rutile TiO₂(110), clean surface, reaction SiH3(NiPr2) → SiH3* + NiPr2* (dissociative adsorption), 1.15 nm² supercell by r2SCAN+rVV10 (remark: sensitive to the slab's thickness) -> TS distance between the Si and O atoms that become bonded 1.82 angstrom, TS distance between the N and Ti atoms that become bonded 2.14 angstrom, TS bond length of the Si–N bond that is cleaved 2.15 angstrom, lower bound on the magnitude of the imaginary frequency at the transition state 221 cm-1
In-Zn-O in the amorphous phase (In:Zn at. ratio 1:3), hydroxyl's O at interstitial H (charge -1; with two electrons trapped on metals) by HSE06 on r2SCAN geometries (remark: such values missed their lab check; a learned potential made the glass; most sites may ionize in a larger cell; most sites include a lasting rearrangement of the glass; most sites are probably less stable than at charge +1) -> average absolute ¹⁷O quadrupole coupling constant C_Q for 29 sites 5.09 MHz, ¹⁷O C_Q magnitude (min of 29 sites) 2.01 MHz, 29-site maximum of the magnitude of C_Q = eQV_zz/h for O-17 7.14 MHz, spread (1 s.d.) in the absolute value of the nuclear quadrupole coupling constant C_Q of ¹⁷O among 29 sites 1.32 MHz, mean magnitude of the ¹⁷O quadrupolar coupling constant C_Q over the 3 sites coordinated by 2 In and 1 Zn 4.58 MHz, mean magnitude of the ¹⁷O quadrupolar coupling constant C_Q over the 14 sites coordinated by 1 In and 2 Zn 4.87 MHz
Sc_Ti in TiSi₂(111) (C54 phase, Si-terminated, site depth 1.0 Å), shortest axis a, longest axis c by BEEF-vdW on rescaled rev-vdW-DF2 geometries (remark: the same calculation in rev-vdW-DF2 missed its lab check on pure metals; the clean surface is partly reconstructed) -> Sc-for-Ti substitution energy vs. solid scandium and titanium 0.12 eV, segregation energy relative to the equivalent site 4.7 Å below the surface (negative if this site is favored) -0.60 eV
amorphous In-Ga-Zn oxide (In:Ga:Zn = 2:3:1), In atom (bonded to 6 O; 3.90 Å from the defect) at an O vacancy holding one H (charge -1; as H on metal; the missing O was bonded to 2 In, 1 Ga and 1 Zn; nearest metals In at 1.7 Å, Zn at 2.2 Å, Ga at 2.3 Å, In at 3.1 Å and Ga at 3.4 Å) by r2SCAN meta-GGA (remark: such values missed their lab check, which had only other elements; a learned potential made the glass; it may ionize in a larger cell; metals trap two of the electrons, and in HSE06 such forms are almost never as stable as charge +1; the sign means little, as η is near 1) -> ¹¹⁵In C_Q 95 MHz, EFG tensor asymmetry 0.93
non-crystalline In–Ga–Zn oxide with [In]:[Ga]:[Zn] = 1:2:1, O atom (bonded to 1 In and 2 Ga; 3.14 Å from the defect) at interstitial H (charge +1; as a hydroxyl; nearest metals Ga at 2.4 Å, Zn at 2.6 Å, Ga at 2.7 Å, Ga at 3.3 Å and In at 3.4 Å) by r2SCAN meta-GGA (remark: such values missed their lab check; a learned potential made the glass; the sign means little, as η is near 1) -> ¹⁷O QCC (C_Q) -3.74 MHz, EFG tensor asymmetry 0.95
C₂H₅* + O* → C₂H₄* + OH* on Ir(100) by optB88-vdW//rev-vdW-DF2 (remark: not checked against measurements) -> ΔE of reaction with adsorbates at infinite separation -0.55 eV
Ga-Zn-O in the amorphous phase (Ga:Zn at. ratio 1:5), O atom (bonded to 1 Ga and 2 Zn; 3.57 Å from the defect) at an O vacancy (charge +2; the missing O was bonded to 1 Ga and 2 Zn; nearest metals Zn at 1.8 Å, Zn at 1.8 Å, Ga at 2.9 Å, Zn at 3.1 Å and Zn at 3.5 Å) by LAK on r2SCAN geometries (remark: such values missed their lab check; a learned potential made the glass) -> ¹⁷O QCC (C_Q) 4.36 MHz
bare GaN(10-10), band of the umbrella of CH3 bonded to N (the lower in wavenumber of 2 such; one mode per cell) at the reacting site after the step SiMe3(NMe2) → SiMe3* + NMe2*, 1.0 nm² cell by r2SCAN+rVV10 (remark: not checked against measurements; the product may have lower forms) -> infrared intensity per cell for polarization perpendicular to the surface 0.0 km/mol
low-density a-InGaZnO₄ (ρ = 4.75 g/cm³), In atom (neighbours O at 2.09, 2.17, 2.19, 2.34, 2.36 and 2.40 Å; nearest metal Ga at 3.00 Å; 5.04 Å from the defect) at an O vacancy holding one H (charge 0; as H on metal; the missing O was bonded to 2 In and 1 Zn; nearest metals In at 2.1 Å, Zn at 2.2 Å, In at 2.4 Å, Ga at 3.1 Å and Ga at 3.8 Å) by r2SCAN meta-GGA (remark: a learned potential made the glass; it may ionize in a larger cell; this form is never the stable one in HSE06) -> s-orbital spin population in the atom's PAW sphere 0.012 electrons, p-orbital spin population in the atom's PAW sphere 0.006 electrons, d spin density integrated over the atom's PAW sphere 0.001 electrons
HfF₄·(CH₃)₂NNH₂ adduct preceding gas-phase protolysis to Hf(CH₃N(CH₃)NH)F₃ and HF, calculated as a singlet by r2SCAN-D4//ωB97X-D3(BJ) (remark: not checked against measurements) -> enthalpy change from the free reactants at 298 K -112.7 kJ/mol
HfZrO4 (space group Pc), W on Hf's site next to interstitial O, polar orthorhombic phase, Hf and Zr in alternate (001) planes, charge +1, spin 1/2, about C1 symmetry, nucleus: O with 1 W at 1.95 Å, 1 O at 1.97 Å and 2 Zr at 2.31 to 2.53 Å, part of the defect and with the most spin by r2SCAN on HSE06 geometries (remark: this charge is never the stable one; in a test radical the isotropic part was over 25% off the all-electron value) -> ¹⁷O isotropic hyperfine coupling constant -80.1 MHz, anisotropic ¹⁷O hyperfine coupling constant b (A∥ = a + 2b) -92.7 MHz
α-Al2O3 (space group R-3c), Os on Al's site, charge +3, spin 1, about C1 symmetry by PBEsol on HSE06 geometries -> total aluminum spin population 0.06 electrons, total oxygen spin population 0.78 electrons, total osmium spin population 1.17 electrons